Au6InGa2 [C2/c] was studied in r²SCAN, where its mean Bader basin volume V_Bader of Au equals 20.5 Å^3, its mean Bader basin volume V_Bader of In equals 16.9 Å^3 and its mean Bader basin volume V_Bader of Ga equals 12.8 Å^3. VNaH3BP2O10 [C2/c] was studied in r²SCAN+U, where its mean Bader basin volume V_Bader of Na equals 8.7 Å^3, its mean Bader basin volume V_Bader of V equals 7.9 Å^3, its mean Bader basin volume V_Bader of H equals 1.7 Å^3, its mean Bader basin volume V_Bader of B equals 1.1 Å^3, its mean Bader basin volume V_Bader of P equals 2.8 Å^3 and its mean Bader basin volume V_Bader of O equals 14.8 Å^3.